Relaxed structures from a DFT study of Se on As's site next to Si on As's site in GaAs (F-43m)

They can include metastable forms and reference structures, such as a clean host or a free molecule. Learned potentials proposed many of the starting structures, and made any amorphous part.

A periodic cell (As126Ga128SeSi), relaxed in HSE06:
256
Lattice="-11.3671 11.3671 11.3671 11.3671 -11.3671 11.3671 11.3671 11.3671 -11.3671" pbc="T T T"
Ga 11.37 8.526 -8.525
Ga 8.525 11.37 -8.525
As 12.79 7.105 -7.104
As 9.946 9.947 -7.105
As 7.104 12.79 -7.104
Ga 11.372 5.685 -5.681
Ga 8.531 8.531 -5.677
Ga 5.685 11.373 -5.681
Ga 5.738 5.738 -5.635
As 18.471 4.261 -4.263
As 9.948 7.104 -4.262
As 7.104 9.948 -4.262
Ga 5.678 2.835 -2.824
Ga 11.367 2.842 -2.842
Ga 17.05 2.843 -2.841
Ga 2.834 5.678 -2.824
Ga 8.526 5.688 -2.839
Ga 14.208 5.683 -2.842
Ga 5.688 8.527 -2.839
Ga 11.367 8.528 -2.837
Ga 2.842 11.367 -2.842
Ga 8.527 11.367 -2.837
Ga 5.682 14.209 -2.842
Ga 2.842 17.051 -2.841
As 7.108 1.419 -1.414
As 12.787 1.421 -1.421
As 18.468 1.421 -1.418
As 4.262 4.262 -1.411
As 9.944 4.261 -1.422
As 15.629 4.263 -1.421
As 1.419 7.109 -1.414
As 7.103 7.104 -1.418
As 12.788 7.101 -1.424
As 4.261 9.944 -1.422
As 9.948 9.948 -1.418
As 1.421 12.787 -1.421
As 7.1 12.788 -1.424
As 4.262 15.629 -1.421
As 1.42 18.468 -1.418
Ga 5.681 -0.003 0.001
Ga 11.365 0.001 -0.002
Ga 17.047 0.005 0.001
Ga 2.835 2.836 0.002
Ga 8.526 2.842 0.004
Ga 14.206 2.845 0
Ga 5.683 5.684 0.006
Ga 11.364 5.687 0
Ga 2.841 8.526 0.004
Ga 8.527 8.527 0.003
Ga 14.202 8.524 0.001
Ga 0 11.365 -0.002
Ga 5.687 11.364 0
Ga 11.365 11.365 0.017
Ga 2.845 14.206 0
Ga 8.524 14.202 0.001
Ga 0.004 17.047 0.001
As 1.42 -1.421 1.42
As 7.103 -1.422 1.422
As 12.787 -1.421 1.421
As 18.472 -1.418 1.419
As -1.421 1.421 1.42
As 4.261 1.419 1.422
As 9.947 1.42 1.423
As 15.627 1.424 1.422
As 1.419 4.262 1.422
As 7.105 4.262 1.424
As 12.786 4.265 1.421
As -1.422 7.104 1.422
As 4.262 7.105 1.424
As 9.947 7.107 1.423
As 1.42 9.948 1.423
As 7.106 9.947 1.423
As -1.422 12.787 1.422
As 4.265 12.786 1.421
As 1.423 15.627 1.422
As -1.418 18.473 1.419
Ga 5.68 -2.84 2.843
Ga 17.048 -2.826 2.842
Ga 2.839 -0.001 2.843
Ga 8.525 -0.002 2.841
Ga 14.204 0.006 2.839
Ga -0.001 2.84 2.842
Ga 5.682 2.84 2.842
Ga 11.366 2.845 2.842
Ga 17.049 2.845 2.843
Ga -2.841 5.68 2.843
Ga 2.84 5.683 2.842
Ga 8.526 5.687 2.842
Ga 14.205 5.69 2.844
Ga -0.003 8.526 2.841
Ga 5.686 8.526 2.842
Ga 11.365 8.54 2.842
Ga 2.845 11.367 2.842
Ga 8.539 11.365 2.842
Ga 0.006 14.205 2.839
Ga 5.689 14.205 2.844
Ga -2.826 17.048 2.842
Ga 2.845 17.049 2.843
As 7.098 -4.259 4.263
As 12.781 -4.267 4.278
As 4.26 -1.42 4.264
As 9.947 -1.425 4.264
As 15.628 -1.414 4.263
As 1.419 1.419 4.263
As 7.105 1.419 4.263
As 12.786 1.423 4.263
As -1.42 4.26 4.264
As 4.26 4.261 4.262
As 9.947 4.265 4.263
As 15.628 4.265 4.263
As -4.26 7.099 4.263
As 1.419 7.105 4.263
As 7.103 7.103 4.263
As 12.786 7.111 4.263
As -1.425 9.948 4.264
As 4.265 9.947 4.263
As 9.95 9.951 4.276
As -4.268 12.782 4.278
As 1.423 12.787 4.263
As 7.111 12.787 4.263
As -1.414 15.628 4.263
As 4.265 15.628 4.263
Ga 5.684 -5.684 5.686
Ga 2.842 -2.841 5.687
Ga 8.522 -2.845 5.684
Ga 14.208 -2.832 5.679
Ga 0 0 5.687
Ga 5.683 0 5.684
Ga 11.367 0 5.681
Ga -2.841 2.842 5.687
Ga 2.84 2.841 5.684
Ga 8.527 2.843 5.681
Ga 14.207 2.845 5.683
Ga -5.684 5.684 5.686
Ga -0.001 5.683 5.684
Ga 5.682 5.683 5.68
Ga 11.368 5.689 5.682
Ga -2.845 8.523 5.684
Ga 2.842 8.527 5.68
Ga 8.528 8.529 5.677
Ga 0 11.367 5.681
Ga 5.689 11.369 5.682
Ga -2.832 14.208 5.679
Ga 2.844 14.208 5.683
As 12.795 -7.094 7.113
As 4.262 -4.262 7.106
As 9.945 -4.265 7.105
As 15.614 -4.262 7.109
As 1.42 -1.421 7.107
As 7.104 -1.421 7.104
As 12.786 -1.421 7.105
As -1.421 1.421 7.107
As 4.261 1.419 7.104
As 9.947 1.421 7.102
As 15.627 1.423 7.104
As -4.263 4.263 7.106
As 1.419 4.261 7.104
As 7.105 4.263 7.101
As 12.786 4.265 7.104
As -1.422 7.104 7.104
As 4.262 7.105 7.101
As 9.946 7.107 7.104
As 15.628 7.104 7.104
As -4.265 9.945 7.105
As 1.421 9.948 7.102
As 7.106 9.946 7.104
As 12.773 9.946 7.103
As -7.095 12.795 7.113
As -1.422 12.786 7.105
As 4.264 12.787 7.104
As 9.946 12.773 7.103
As -4.262 15.614 7.11
As 1.422 15.627 7.104
Ga 8.521 -5.686 8.526
Ga 5.682 -2.84 8.528
Ga 11.364 -2.845 8.525
Ga 2.84 0.002 8.53
Ga 8.529 -0.002 8.521
Ga 0.001 2.841 8.53
Ga 5.686 2.841 8.519
Ga 11.368 2.841 8.524
Ga -2.84 5.683 8.528
Ga 2.84 5.686 8.519
Ga 8.528 5.684 8.52
Ga -5.686 8.522 8.526
Ga -0.002 8.529 8.521
Ga 5.684 8.528 8.52
Ga 11.372 8.525 8.525
Ga -2.846 11.365 8.525
Ga 2.841 11.369 8.524
Ga 8.524 11.373 8.525
As 9.946 -7.105 9.945
As 7.103 -4.263 9.947
As 4.261 -1.421 9.949
As 9.946 -1.422 9.945
As 7.107 1.42 9.94
As -1.421 4.262 9.949
As 4.261 4.261 9.937
As 9.946 4.264 9.946
As -4.263 7.103 9.947
As 1.419 7.108 9.94
As 7.106 7.107 9.942
As -7.106 9.947 9.945
As -1.422 9.946 9.945
As 4.263 9.946 9.946
As 9.945 9.945 9.945
As 1.418 1.419 9.952
Ga 5.681 5.682 11.347
Ga 8.524 -8.525 11.366
Ga 5.681 -5.683 11.369
Ga 11.364 -5.686 11.368
Ga 8.524 -2.843 11.367
Ga 5.688 0.003 11.363
Ga 2.845 2.845 11.364
Ga 8.529 2.835 11.36
Ga -5.683 5.681 11.369
Ga 0.002 5.689 11.363
Ga -8.526 8.524 11.366
Ga -2.843 8.525 11.367
Ga 2.835 8.53 11.36
Ga 8.527 8.527 11.365
As 7.104 -7.105 12.788
As 4.262 -4.263 12.787
As 1.433 -1.423 12.788
As 7.101 -1.424 12.788
As -1.423 1.433 12.787
As 4.244 1.401 12.784
As 1.4 4.245 12.783
As -4.263 4.262 12.787
As 7.109 4.276 12.781
As -7.105 7.105 12.788
As -1.424 7.101 12.788
As 4.276 7.11 12.781
Ga 5.731 2.781 14.143
Ga 2.78 5.731 14.143
Ga 5.683 -2.847 14.215
Ga 8.522 -0.004 14.204
Ga -2.848 5.683 14.215
Ga -0.004 8.523 14.203
Ga 2.797 0.025 14.256
Ga 0.024 2.798 14.256
As 4.259 -1.429 15.617
Si 1.411 1.412 15.605
As -1.43 4.26 15.617
Se 4.27 4.27 15.631
As 7.112 7.112 15.615
Ga 0.043 0.044 17.012
Ga 2.839 -2.833 17.056
Ga 5.661 -0.018 17.053
Ga 2.729 2.729 17.074
Ga -2.834 2.84 17.056
Ga -0.019 5.662 17.053
Ga 2.834 -0.009 19.885
Ga -0.01 2.835 19.885
As 1.419 1.42 21.309
Ga -0.001 -0.001 22.731

A periodic cell (As126Ga128SeSi), relaxed in DD-r2SCAN (8.6% exact exchange):
256
Lattice="-11.3151 11.3151 11.3151 11.3151 -11.3151 11.3151 11.3151 11.3151 -11.3151" pbc="T T T"
Ga 11.317 8.487 -8.486
Ga 8.486 11.318 -8.485
As 12.731 7.072 -7.071
As 9.9 9.901 -7.073
As 7.071 12.732 -7.071
Ga 11.32 5.659 -5.655
Ga 8.491 8.493 -5.651
Ga 5.658 11.321 -5.655
Ga 5.712 5.713 -5.608
As 18.386 4.241 -4.243
As 9.901 7.072 -4.243
As 7.071 9.902 -4.243
Ga 5.651 2.822 -2.811
Ga 11.314 2.829 -2.829
Ga 16.971 2.83 -2.828
Ga 2.82 5.652 -2.811
Ga 8.487 5.662 -2.825
Ga 14.143 5.657 -2.829
Ga 5.661 8.488 -2.825
Ga 11.314 8.488 -2.824
Ga 2.828 11.315 -2.829
Ga 8.487 11.315 -2.824
Ga 5.655 14.144 -2.829
Ga 2.829 16.973 -2.828
As 7.075 1.413 -1.408
As 12.728 1.415 -1.414
As 18.382 1.414 -1.411
As 4.242 4.243 -1.405
As 9.898 4.242 -1.415
As 15.556 4.243 -1.414
As 1.411 7.076 -1.408
As 7.07 7.071 -1.412
As 12.728 7.068 -1.418
As 4.241 9.899 -1.415
As 9.901 9.902 -1.411
As 1.413 12.729 -1.414
As 7.067 12.73 -1.417
As 4.242 15.558 -1.414
As 1.413 18.384 -1.411
Ga 5.654 -0.003 0.001
Ga 11.312 0.001 -0.001
Ga 16.968 0.004 0.001
Ga 2.822 2.823 0.002
Ga 8.486 2.829 0.004
Ga 14.14 2.833 0
Ga 19.799 2.829 -0.001
Ga 5.657 5.658 0.007
Ga 11.311 5.661 0.001
Ga 16.969 5.658 0.002
Ga 2.827 8.488 0.005
Ga 8.487 8.488 0.003
Ga 14.136 8.485 0.002
Ga 0 11.313 -0.001
Ga 5.66 11.313 0.001
Ga 11.312 11.313 0.017
Ga 2.831 14.142 0
Ga 8.484 14.137 0.002
Ga 0.003 16.969 0.001
Ga 5.657 16.97 0.002
Ga 2.828 19.8 -0.001
As 1.413 -1.414 1.413
As 7.07 -1.415 1.415
As 12.727 -1.415 1.415
As 18.387 -1.412 1.413
As -1.415 1.414 1.413
As 4.241 1.413 1.415
As 9.901 1.414 1.417
As 15.555 1.417 1.416
As 1.412 4.242 1.415
As 7.072 4.243 1.418
As 12.727 4.246 1.414
As -1.417 7.071 1.415
As 4.241 7.073 1.418
As 9.901 7.074 1.417
As 1.413 9.902 1.417
As 7.073 9.902 1.417
As -1.416 12.729 1.415
As 4.245 12.728 1.414
As 1.416 15.556 1.416
As -1.413 18.388 1.413
Ga 5.653 -2.827 2.83
Ga 16.969 -2.813 2.829
Ga 2.826 -0.001 2.83
Ga 8.486 -0.002 2.828
Ga 14.139 0.006 2.827
Ga -0.002 2.827 2.83
Ga 5.656 2.827 2.829
Ga 11.313 2.832 2.829
Ga 16.97 2.832 2.83
Ga -2.829 5.654 2.83
Ga 2.826 5.657 2.829
Ga 8.486 5.661 2.829
Ga 14.139 5.664 2.831
Ga -0.004 8.487 2.829
Ga 5.659 8.487 2.829
Ga 11.312 8.501 2.83
Ga 2.831 11.315 2.829
Ga 8.5 11.313 2.83
Ga 0.005 14.14 2.827
Ga 5.662 14.141 2.831
Ga -2.814 16.97 2.829
Ga 2.831 16.971 2.83
As 7.065 -4.24 4.243
As 4.24 -1.413 4.244
As 9.901 -1.418 4.244
As 15.556 -1.407 4.243
As 1.412 1.413 4.244
As 7.072 1.413 4.243
As 12.727 1.417 4.243
As -1.414 4.241 4.244
As 4.24 4.241 4.243
As 9.9 4.246 4.243
As 15.556 4.246 4.244
As -4.241 7.066 4.244
As 1.412 7.073 4.243
As 7.069 7.071 4.244
As 12.727 7.078 4.243
As -1.419 9.902 4.244
As 4.244 9.902 4.244
As 1.415 12.728 4.244
As 7.077 12.728 4.244
As -1.408 15.557 4.243
As 4.244 15.557 4.243
As 12.722 -4.248 4.259
As 9.904 9.905 4.257
As -4.249 12.723 4.259
Ga 5.657 -5.658 5.66
Ga 2.828 -2.828 5.661
Ga 8.483 -2.832 5.658
Ga 14.142 -2.819 5.654
Ga -0.001 0 5.661
Ga 5.656 -0.001 5.658
Ga 11.314 0 5.655
Ga -2.829 2.829 5.661
Ga 2.826 2.828 5.658
Ga 8.487 2.829 5.655
Ga 14.141 2.832 5.657
Ga -5.659 5.658 5.66
Ga -0.002 5.657 5.658
Ga 5.656 5.657 5.654
Ga 11.315 5.663 5.656
Ga -2.833 8.484 5.658
Ga 2.828 8.488 5.655
Ga 8.488 8.49 5.651
Ga -0.001 11.315 5.655
Ga 5.662 11.317 5.656
Ga -2.821 14.143 5.653
Ga 2.831 14.143 5.657
As 12.736 -7.062 7.08
As 4.242 -4.243 7.074
As 9.899 -4.245 7.072
As 15.542 -4.242 7.077
As 1.413 -1.414 7.075
As 7.071 -1.415 7.072
As 12.727 -1.415 7.073
As -1.415 1.414 7.075
As 4.241 1.413 7.072
As 9.901 1.414 7.07
As 15.554 1.416 7.071
As -4.244 4.243 7.074
As 1.412 4.242 7.072
As 7.072 4.243 7.069
As 12.727 4.245 7.072
As -1.416 7.072 7.072
As 4.242 7.073 7.069
As 9.9 7.074 7.072
As 15.555 7.072 7.072
As -4.246 9.9 7.072
As 1.413 9.903 7.07
As 7.073 9.901 7.072
As 12.714 9.9 7.071
As -7.063 12.737 7.081
As -1.416 12.728 7.073
As 4.244 12.728 7.072
As 9.899 12.715 7.071
As -4.243 15.543 7.077
As 1.415 15.556 7.071
Ga 8.482 -5.66 8.487
Ga 5.656 -2.827 8.489
Ga 11.312 -2.832 8.486
Ga 2.827 0.002 8.491
Ga 8.489 -0.002 8.482
Ga 0.001 2.828 8.491
Ga 5.659 2.828 8.48
Ga 11.315 2.829 8.485
Ga -2.828 5.657 8.489
Ga 2.826 5.66 8.48
Ga 8.488 5.658 8.481
Ga -5.661 8.483 8.487
Ga -0.003 8.49 8.482
Ga 5.657 8.489 8.481
Ga 11.319 8.486 8.487
Ga -2.833 11.313 8.486
Ga 2.827 11.317 8.485
Ga 8.485 11.321 8.487
As 9.9 -7.073 9.9
As 7.07 -4.243 9.902
As 4.241 -1.414 9.904
As 9.9 -1.416 9.9
As 1.411 1.412 9.907
As 7.074 1.413 9.894
As -1.415 4.242 9.904
As 4.24 4.241 9.892
As 9.9 4.244 9.9
As -4.244 7.071 9.902
As 1.412 7.075 9.894
As 7.073 7.074 9.897
As -7.074 9.901 9.9
As -1.417 9.901 9.9
As 4.243 9.901 9.901
As 9.899 9.9 9.899
Ga 11.311 -5.66 11.316
Ga 8.485 -2.83 11.315
Ga 5.662 0.002 11.311
Ga 2.831 2.832 11.313
Ga 8.49 2.822 11.308
Ga 0.001 5.663 11.311
Ga 5.655 5.656 11.296
Ga -2.831 8.486 11.315
Ga 2.821 8.491 11.308
Ga 8.487 8.488 11.313
Ga 11.313 11.314 11.312
As 7.071 -7.072 12.73
As 4.241 -4.243 12.729
As 1.425 -1.416 12.729
As 7.068 -1.417 12.729
As -1.417 1.427 12.729
As 4.224 1.394 12.725
As -4.244 4.243 12.729
As 1.393 4.225 12.725
As 7.076 4.256 12.723
As -7.073 7.072 12.73
As -1.419 7.069 12.729
As 4.255 7.077 12.723
Ga 5.656 -2.834 14.15
Ga 8.482 -0.004 14.139
Ga 5.704 2.768 14.078
Ga 2.766 5.705 14.078
Ga -0.005 8.483 14.139
Ga 2.783 0.025 14.191
Ga 0.024 2.784 14.191
Ga -2.835 5.657 14.15
As 4.239 -1.422 15.545
Si 1.404 1.405 15.534
As -1.423 4.24 15.545
As 7.079 7.08 15.544
Se 4.249 4.251 15.56
Ga 0.043 0.044 16.934
Ga 2.826 -2.82 16.978
Ga 5.634 -0.018 16.975
Ga 2.715 2.716 16.996
Ga -2.821 2.827 16.978
Ga -0.019 5.636 16.975
Ga 2.82 -0.009 19.794
Ga -0.011 2.822 19.794
As 1.412 1.413 21.212

A periodic cell (As126Ga128SeSi), relaxed in r2SCAN:
256
Lattice="-11.3357 11.3357 11.3357 11.3357 -11.3357 11.3357 11.3357 11.3357 -11.3357" pbc="T T T"
Ga 11.338 8.502 -8.501
Ga 8.501 11.339 -8.501
As 12.754 7.085 -7.084
As 9.918 9.919 -7.086
As 7.084 12.755 -7.084
Ga 11.34 5.669 -5.665
Ga 8.507 8.508 -5.661
Ga 5.668 11.341 -5.665
Ga 5.723 5.724 -5.617
As 18.419 4.249 -4.251
As 9.919 7.085 -4.25
As 7.083 9.921 -4.25
Ga 5.661 2.827 -2.816
Ga 11.334 2.835 -2.834
Ga 17.002 2.835 -2.833
Ga 2.825 5.662 -2.816
Ga 8.502 5.673 -2.831
Ga 14.168 5.667 -2.834
Ga 5.672 8.503 -2.831
Ga 11.335 8.504 -2.829
Ga 2.833 11.336 -2.834
Ga 8.503 11.336 -2.829
Ga 5.666 14.169 -2.834
Ga 2.834 17.004 -2.833
As 7.088 1.415 -1.41
As 12.751 1.417 -1.417
As 18.416 1.417 -1.414
As 9.916 4.25 -1.417
As 4.249 4.25 -1.407
As 15.585 4.251 -1.417
As 1.414 7.089 -1.41
As 7.083 7.084 -1.414
As 12.752 7.081 -1.42
As 4.248 9.917 -1.417
As 9.919 9.921 -1.413
As 1.416 12.752 -1.417
As 7.08 12.753 -1.42
As 4.25 15.586 -1.417
As 1.415 18.417 -1.414
Ga 5.664 -0.003 0.001
Ga 11.332 0.001 -0.002
Ga 16.999 0.004 0.001
Ga 2.827 2.828 0.002
Ga 8.502 2.834 0.004
Ga 14.166 2.838 0
Ga 19.835 2.834 -0.001
Ga 5.667 5.668 0.007
Ga 11.332 5.672 0.001
Ga 17 5.669 0.002
Ga 2.833 8.503 0.005
Ga 8.503 8.504 0.003
Ga 14.161 8.501 0.002
Ga 0 11.333 -0.002
Ga 5.671 11.333 0.001
Ga 11.333 11.334 0.018
Ga 2.837 14.167 0
Ga 8.5 14.163 0.002
Ga 0.003 17 0.001
Ga 5.667 17.001 0.002
Ga 2.833 19.836 -0.001
As 1.416 -1.417 1.416
As 7.083 -1.418 1.418
As 12.751 -1.417 1.418
As 18.421 -1.414 1.415
As -1.418 1.417 1.416
As 4.249 1.415 1.418
As 9.919 1.417 1.419
As 15.583 1.42 1.418
As 1.414 4.25 1.418
As 7.085 4.25 1.42
As 12.75 4.254 1.417
As -1.419 7.084 1.418
As 4.249 7.086 1.42
As 9.919 7.087 1.419
As 1.415 9.92 1.419
As 7.086 9.92 1.42
As -1.418 12.752 1.418
As 4.252 12.751 1.417
As 1.419 15.584 1.418
As -1.415 18.422 1.415
Ga 5.664 -2.833 2.836
Ga 17 -2.818 2.834
Ga 2.831 -0.001 2.835
Ga 8.501 -0.002 2.833
Ga 14.164 0.006 2.832
Ga -0.002 2.832 2.835
Ga 5.666 2.832 2.834
Ga 11.334 2.837 2.834
Ga 17.001 2.837 2.835
Ga -2.834 5.665 2.836
Ga 2.831 5.667 2.834
Ga 8.502 5.671 2.834
Ga 14.165 5.674 2.836
Ga -0.004 8.502 2.834
Ga 5.67 8.503 2.834
Ga 11.333 8.516 2.835
Ga 2.836 11.335 2.834
Ga 8.515 11.334 2.835
Ga 0.005 14.166 2.832
Ga 5.673 14.166 2.836
Ga -2.819 17.001 2.834
Ga 2.836 17.002 2.835
As 12.745 -4.256 4.267
As 7.078 -4.248 4.251
As 4.248 -1.416 4.252
As 9.919 -1.421 4.252
As 15.584 -1.41 4.251
As 1.414 1.415 4.252
As 7.085 1.415 4.251
As 12.75 1.419 4.251
As -1.417 4.249 4.252
As 4.248 4.249 4.251
As 9.918 4.253 4.251
As 15.584 4.253 4.251
As -4.249 7.079 4.251
As 1.414 7.086 4.251
As 7.083 7.084 4.252
As 12.75 7.092 4.251
As -1.422 9.92 4.252
As 4.252 9.92 4.251
As 9.923 9.924 4.265
As -4.257 12.746 4.267
As 1.418 12.751 4.251
As 7.09 12.751 4.251
As -1.411 15.585 4.251
As 4.252 15.585 4.251
Ga 5.667 -5.668 5.671
Ga 2.834 -2.833 5.671
Ga 8.498 -2.837 5.668
Ga 14.168 -2.824 5.664
Ga -0.001 0 5.672
Ga 5.667 -0.001 5.668
Ga 11.335 0 5.665
Ga -2.834 2.835 5.671
Ga 2.832 2.833 5.668
Ga 8.502 2.835 5.665
Ga 14.167 2.837 5.668
Ga -5.669 5.668 5.671
Ga -0.002 5.668 5.668
Ga 5.666 5.667 5.664
Ga 11.336 5.674 5.666
Ga -2.838 8.499 5.669
Ga 2.833 8.504 5.665
Ga 8.504 8.505 5.661
Ga -0.001 11.336 5.665
Ga 5.672 11.337 5.667
Ga -2.826 14.169 5.664
Ga 2.836 14.168 5.668
As 12.759 -7.076 7.093
As 4.25 -4.25 7.087
As 9.917 -4.253 7.085
As 15.57 -4.25 7.091
As 1.416 -1.417 7.088
As 7.084 -1.418 7.085
As 12.75 -1.418 7.086
As -1.418 1.417 7.088
As 4.249 1.415 7.085
As 9.919 1.417 7.082
As 15.583 1.419 7.084
As 1.414 4.25 7.085
As -4.252 4.251 7.087
As 7.085 4.251 7.082
As 12.75 4.253 7.085
As -1.419 7.085 7.085
As 4.25 7.086 7.082
As 9.918 7.087 7.085
As 15.584 7.085 7.085
As -4.254 9.918 7.085
As 1.416 9.921 7.083
As 7.086 9.919 7.085
As 12.737 9.919 7.083
As 9.918 12.738 7.083
As -7.077 12.76 7.093
As -1.419 12.751 7.086
As 4.252 12.752 7.085
As -4.251 15.571 7.091
As 1.417 15.584 7.084
Ga 8.497 -5.67 8.503
Ga 5.666 -2.832 8.505
Ga 11.332 -2.837 8.502
Ga 2.832 0.002 8.507
Ga 8.504 -0.002 8.497
Ga 0.001 2.833 8.507
Ga 5.67 2.833 8.495
Ga 11.336 2.834 8.5
Ga -2.833 5.667 8.505
Ga 2.832 5.671 8.496
Ga 8.503 5.669 8.496
Ga -5.671 8.499 8.503
Ga -0.003 8.506 8.497
Ga 5.667 8.505 8.496
Ga 11.34 8.502 8.502
Ga -2.838 11.333 8.502
Ga 2.832 11.337 8.5
Ga 8.5 11.342 8.502
As 9.918 -7.086 9.918
As 7.082 -4.251 9.92
As 4.248 -1.417 9.922
As 9.918 -1.418 9.918
As 1.414 1.415 9.925
As 7.087 1.416 9.912
As -1.418 4.249 9.922
As 4.248 4.249 9.91
As 9.918 4.252 9.918
As -4.252 7.084 9.92
As 1.415 7.088 9.912
As 7.086 7.087 9.915
As -7.087 9.919 9.918
As -1.419 9.919 9.918
As 4.251 9.919 9.918
As 9.917 9.918 9.917
Ga 11.332 -5.67 11.337
Ga 8.5 -2.835 11.336
Ga 5.672 0.002 11.332
Ga 2.836 2.837 11.333
Ga 8.505 2.827 11.328
Ga 0.001 5.673 11.332
Ga 5.665 5.666 11.316
Ga -2.836 8.501 11.336
Ga 2.826 8.506 11.328
Ga 8.503 8.504 11.333
Ga 11.334 11.335 11.333
As 4.231 1.396 12.749
As 1.395 4.232 12.748
As 7.089 4.264 12.746
As 4.263 7.09 12.746
As 7.084 -7.085 12.753
As 4.249 -4.251 12.752
As 1.428 -1.418 12.753
As 7.08 -1.42 12.752
As -1.419 1.429 12.753
As -4.252 4.25 12.752
As -7.086 7.085 12.753
As -1.421 7.082 12.752
Ga 5.715 2.772 14.103
Ga 2.771 5.716 14.103
Ga 5.666 -2.839 14.176
Ga 2.787 0.026 14.218
Ga 8.498 -0.004 14.164
Ga 0.025 2.788 14.218
Ga -2.84 5.667 14.176
Ga -0.005 8.499 14.164
As 4.246 -1.424 15.573
Si 1.406 1.407 15.563
As -1.426 4.247 15.573
Se 4.256 4.258 15.589
As 7.092 7.093 15.572
Ga 2.831 -2.825 17.009
Ga 0.044 0.045 16.964
Ga 5.645 -0.018 17.006
Ga 2.719 2.72 17.026
Ga -2.826 2.832 17.009
Ga -0.019 5.646 17.006
Ga 2.826 -0.009 19.83
Ga -0.011 2.827 19.83
As 1.414 1.415 21.25
